(0001) Pt4Ag surface (No. 166), 11.6 Å thin film by HSE06 (remark: doubtful: it includes the strain energy of another functional's geometry) => surface energy per unit area 1.73 J m-2
(100) Ag3Zn4Al4 surface (No. 2), 14.1 Å thin film by PET-OMAD-S (machine-learned potential) => surface energy per unit area 1.11 J m-2
(110) Pd2Au2Ag3 surface (No. 12), 3.7 Å thin film by optB88-vdW (remark: doubtful: it includes the strain energy of another functional's geometry) => surface energy per unit area 1.46 J m-2
Li2HgSiSe4 (I-42m), (100) surface, 5.7 Å film by SevenNet-0 (machine-learned potential) => surface energy per unit area 0.36 J m-2
(001) BeAs2 surface (No. 14), 11.0 Å thin film by HSE06 => surface energy per unit area 0.96 J m-2
(111) Ta2Co6B surface (No. 225), 12.7 Å thin film by MACE-MPA-0 (machine-learned potential) => surface energy per unit area 2.45 J m-2
La2AuGe (Fm-3m), (110) surface, 7.9 Å film by r²SCAN => surface energy per unit area 0.79 J m-2
(110) BaPdS2 surface (No. 63), 5.7 Å thin film by LDA (remark: doubtful: it includes the strain energy of another functional's geometry) => surface energy per unit area 0.45 J m-2
(100) MgGaAs surface (No. 5), 14.8 Å thin film by MACE-MPA-0 (machine-learned potential) (remark: doubtful) => surface energy per unit area 0.41 J m-2
(100) Ni3CuAl2 surface (No. 65), 5.2 Å thin film by MACE-MPA-0 (machine-learned potential) => surface energy per unit area 2.10 J m-2
(100) SrAu3Si2 surface (No. 12), 21.9 Å thin film by WC (remark: doubtful: it includes the strain energy of another functional's geometry) => surface energy per unit area 0.91 J m-2
(11-20) CsClF6 surface (No. 166), 5.7 Å thin film by PET-MAD-S 1.6 (machine-learned potential) => surface energy per unit area 0.13 J m-2
(110) Hf3Fe2In surface (No. 123), 12.9 Å thin film by vdW-DF-cx (remark: doubtful: it includes the strain energy of another functional's geometry) => surface energy per unit area 2.13 J m-2
(100) IrZn8 surface (No. 139), 8.1 Å thin film by HISS (remark: doubtful: it includes the strain energy of another functional's geometry) => surface energy per unit area 0.98 J m-2
(110) LaYRuCu surface (No. 216), 4.9 Å thin film by PBEsol => surface energy per unit area 0.85 J m-2
(0001) Nb3Se4 surface (No. 176), 8.6 Å thin film by HSE06 (remark: doubtful: it includes the strain energy of another functional's geometry) => surface energy per unit area 1.11 J m-2
(010) ordered Mg0.5Hg0.5S surface (No. 8), 6.2 Å thin film by HSE06 => surface energy per unit area 0.43 J m-2
(11-20) Zr2N2S surface (No. 164), 3.6 Å thin film by WC (remark: doubtful: it includes the strain energy of another functional's geometry) => surface energy per unit area 1.65 J m-2
TaMnGe (P-62m), (10-10) surface, 22.2 Å film by MACE-MPA-0 (machine-learned potential) => surface energy per unit area 2.01 J m-2
(010) LaSb2 surface (No. 14), 10.9 Å thin film by r²SCAN (remark: doubtful: it includes the strain energy of another functional's geometry) => surface energy per unit area 0.68 J m-2
(001) Pt3Ag2 surface (No. 139), 10.1 Å thin film by SevenNet-l3i5 (machine-learned potential) => surface energy per unit area 1.03 J m-2
(001) ZrTaN3 surface (No. 62), 12.0 Å thin film by r²SCAN => surface energy per unit area 2.95 J m-2
(110) Hf2Au3 surface (No. 139), 9.8 Å thin film by HSE06 (remark: doubtful: it includes the strain energy of another functional's geometry) => surface energy per unit area 1.36 J m-2
(110) Ca3Ag2Zn surface (No. 123), 7.7 Å thin film by MACE-MPA-0 (machine-learned potential) => surface energy per unit area 0.55 J m-2
(010) In2AlSb3 surface (No. 44), 20.3 Å thin film by PET-OMat-S (machine-learned potential) => surface energy per unit area 0.37 J m-2
(100) Zr4N3 surface (No. 139), 9.1 Å thin film by HSEsol (remark: doubtful: it includes the strain energy of another functional's geometry) => surface energy per unit area 1.78 J m-2
(100) Cs2RbNbOF5 surface (No. 107), 9.9 Å thin film by HSE06 (remark: doubtful: it includes the strain energy of another functional's geometry) => surface energy per unit area 0.25 J m-2
(101) DyAgSb2 surface (No. 129), 7.9 Å thin film by PBEsol => surface energy per unit area 0.88 J m-2
Hf2Ti4In3 (C2/m), (100) surface, 13.8 Å film by HSE06 (remark: doubtful: it includes the strain energy of another functional's geometry) => surface energy per unit area 1.74 J m-2
(110) Ag2PbBr4 surface (No. 12), 4.2 Å thin film by PET-MAD-S 1.6 (machine-learned potential) => surface energy per unit area 0.24 J m-2
(100) BaSbO2Cl surface (No. 63), 5.8 Å thin film by MACE-MPA-0+D3(BJ) (machine-learned potential) => surface energy per unit area 0.92 J m-2
(0001) Co3Zn2Ge2 surface (No. 166), 12.9 Å thin film by HSE06 (remark: doubtful: it includes the strain energy of another functional's geometry) => surface energy per unit area 1.27 J m-2